With PBEsol on HSE06 geometries, we obtain for a Mo_{Ga} center in GaN (charge +1, spin 1, about C3v symmetry, nucleus: N with 3 Ga at 1.98 Å and 1 Mo at 2.02 Å, 2.02 Å from the atom with the most spin) an isotropic part of the nitrogen-14 hyperfine tensor of -2.37 MHz, a ¹⁴N anisotropic hyperfine constant b (A∥ = a + 2b) of -0.96 MHz, a ¹⁴N nuclear quadrupole coupling constant of -0.31 MHz and a net spin within the atom's Voronoi cell of 0.084 electrons.

With GGA-PBEsol, we obtain for the band of the rock of NH2 bonded to Si (the 2nd highest in wavenumber of 3 such; one mode per cell) at the reacting site after the step N-H* + Hf(NEtMe)4 → N-Hf(NEtMe)3* + HNEtMe on β-Si3N4(0001) with 6.0 NH2 and 6.0 NH per nm² (1.5 nm² cell) (remark: not checked against measurements; the product may have lower forms) an IR intensity per cell with the field normal to the surface of 65 km/mol.

With ωB97M-V//r2SCAN+rVV10, we obtain for the reaction Ca* + 2 F* + Si(CH3)3(OCH3)(g) → Ca vacancy + CaF(OCH3)(g) + SiF(CH3)3(g) at a top Ca atom (originally bonded to 7 F) on CaF₂ surface with (111) orientation (1.52 nm² slab cell) (remark: r2SCAN+rVV10 missed its lab check on which materials etch) an overall reaction energy, normalised to the number of atoms removed of 6.79 eV.

Calculations on an ordered monolayer of the thiol C12H10S (R-SH → RS* + H*, R = biphenyl-4-yl, H* on a surface anion) on rutile TiO₂, clean (110) surface (2.61 molecules per square nanometre, with 1 in the computational cell) with rev-vdW-DF2 (remark: this kind of calculation missed its lab check; sensitive to the slab's thickness) yield a d_SAM (top uncoated-surface atom to top adsorbate atom, excl. H) of 6.3 Å.